Calculated properties

tetragonal AsNb (I41md, #109)
functional: PET-OMat-S (machine-learned potential)
E_form: -0.66 eV per atom

tetragonal CoSi3Th (I4mm, #107)
functional: DFT-r2SCAN
unit-cell edge length a: 4.159 Å
cell length c: 9.438 Å
density: 7.632 g/cc
average nearest-neighbor distance ⟨dNN⟩: 2.426 Å
separation of the closest pair of atoms: 2.270 Å